[AM05] CrPt6Cu (space group Fm-3m): density of states within about 0.4 eV of the Fermi level = 1.146 states/eV per atom, spin polarisation near the Fermi level = 19.38 %, largest spin moment on one atom = 2.531 μB
[HSE06] Li3VOF5 (space group P1, triclinic), substitutional Cr impurity at the vanadium site, 1 in 4 (remark: doubtful): calculated widest gap near the Fermi level = 2.866 eV
[PBEsol] Rb2NiH4, (100)-oriented film, about 9 Å thick (on the ordered crystal's own axes): ionization potential = 3.3 eV
[r2SCAN+SOC] TaWMo14 (space group P4/mmm, tetragonal), substitutional Nb impurity at the Mo site (site 3 of 5), 1 in 28: density of states within about 0.4 eV of the Fermi level = 0.503 states/eV per atom